When an O vacancy (charge +1; the missing O was bonded to 2 Ga and 2 Zn; nearest metals Ga at 1.8 Å, Zn at 2.2 Å, Zn at 2.4 Å, Ga at 3.0 Å and Zn at 3.1 Å) in amorphous phase of In-Ga-Zn-O with 1:3:6 cation stoichiometry is calculated with HSE06 (remark: not checked against measurements; a learned potential made the glass; it may ionize in a larger cell), the ΔE vs. the mean of the q+1 and q−1 charge states (state q never stable if ΔE > 0) is 0.44 eV.

When ZnPd5P in P4/mmm (r2SCAN structure) is calculated with PBEsol + Boltzmann transport with a constant mean free path (remark: not checked against measurements), the three-axis average of the transverse orbital MR at a field-mean free path product of 100 T nm is 1.2 %, the three-axis average of the transverse orbital MR at a field-mean free path product of 1000 T nm is 35 %, the longitudinal orbital MR ratio [ρ(B) − ρ(0)]/ρ(0) at Bℓ = 100 T nm, three-axis mean is 0.40 % and the longitudinal orbital MR ratio [ρ(B) − ρ(0)]/ρ(0) at Bℓ = 1000 T nm, three-axis mean is 11 %.